Calculations on 8H-BaMnO<sub>3</sub> with r²SCAN+U yield a calculated least direct gap of 2.39 eV.
Calculations on LiAc<sub>3</sub>V<sub>2</sub>O<sub>9</sub> in #5 with DFT-HSE06 yield a calculated least direct gap of 2.45 eV and a calculated band gap with spin-orbit coupling of 2.43 eV.
With DFT-HSE06, we obtain for Cd(NO<sub>3</sub>)(OH) in #14 a calculated least direct gap of 5.18 eV and a calculated band gap with spin-orbit coupling of 5.12 eV.
Calculations on Cs<sub>2</sub>Zn<sub>3</sub>SiAs<sub>4</sub> in #21 with DFT-HSE06 yield a calculated least direct gap of 0.79 eV and a calculated band gap with spin-orbit coupling of 0.71 eV.